First-principles data

With r²SCAN+rVV10, we obtain for KAlSiS4 in I-4 a mean Bader atomic volume of potassium of 20.1 Å^3, a mean Bader atomic volume of aluminum of 5.3 Å^3, a mean Bader atomic volume of silicon of 6.4 Å^3 and a mean Bader atomic volume of sulfur of 35.4 Å^3.
With r2SCAN, we obtain for Ti2IrZn5 in Pbam a mean Bader atomic volume of titanium of 10.3 Å^3, a mean Bader atomic volume of iridium of 21.9 Å^3 and a mean Bader atomic volume of zinc of 14.7 Å^3.
With r²SCAN+rVV10, we obtain for C8H4CaO4 in P21/c a mean Bader atomic volume of calcium of 11.4 Å^3, a mean Bader atomic volume of hydrogen of 7.2 Å^3, a mean Bader atomic volume of carbon of 9.8 Å^3 and a mean Bader atomic volume of oxygen of 15.3 Å^3.
With r2SCAN, we obtain for CuPdF6 in R-3 a mean Bader atomic volume of copper of 8.1 Å^3, a mean Bader atomic volume of palladium of 10.6 Å^3 and a mean Bader atomic volume of fluorine of 12.7 Å^3.
With r2SCAN, we obtain for Na3RhPu3S8 in R-3m a mean Bader atomic volume of sodium of 9.4 Å^3, a mean Bader atomic volume of rhodium of 14.8 Å^3, a mean Bader atomic volume of plutonium of 20.0 Å^3 and a mean Bader atomic volume of sulfur of 30.8 Å^3.
Calculations on Ca2Zn4AlGe3 in P-4m2 with r2SCAN yield a mean Bader atomic volume of calcium of 14.3 Å^3, a mean Bader atomic volume of zinc of 17.8 Å^3, a mean Bader atomic volume of aluminum of 15.2 Å^3 and a mean Bader atomic volume of germanium of 24.7 Å^3.
With r2SCAN, we obtain for Ba2LaF7 in P21/c a mean Bader atomic volume of barium of 22.7 Å^3, a mean Bader atomic volume of lanthanum of 18.0 Å^3 and a mean Bader atomic volume of fluorine of 14.4 Å^3.
With r2SCAN, we obtain for NiRh2Sn4 in R-3m a mean Bader atomic volume of nickel of 14.3 Å^3, a mean Bader atomic volume of rhodium of 20.1 Å^3 and a mean Bader atomic volume of tin of 20.5 Å^3.